Simulation summary

* Si substituting for Al near the a-Al₂O₃/a-SiO₂ interface, 4.9 Å into the amorphous Al2O3 from interface 2, at a site bonded to 5 O: HSE06 (remark: one site in one model; the glass itself may hold the carrier; includes a wider rearrangement of the stack; involves a charge at which the stack's own anions bond to each other; this method missed its lab check) transition level above valence band of amorphous Al2O3 (+3/+1) 0.25 eV, transition level below conduction band of amorphous Al2O3 (+3/+1) 5.19 eV, transition level above valence band of amorphous SiO2 (+3/+1) 0.74 eV, transition level below conduction band of amorphous SiO2 (+3/+1) 6.73 eV